Simulation summary

## non-crystalline InGaZnO4, O atom (bonded to 1 Ga and 2 Zn; 2.53 Å from the defect) at interstitial H (charge -1; as H on metal; nearest metals Ga at 1.5 Å, Zn at 2.3 Å, Ga at 2.5 Å, Ga at 2.9 Å and Zn at 3.0 Å)
LAK on r²SCAN geometries results
remark: such values missed their lab check; a learned potential made the glass; the structure isn't a minimum in HSE06; usually not the lowest form at this charge; the sign means little, as η is near 1
quadrupole coupling C_Q of ¹⁷O: -4.15 MHz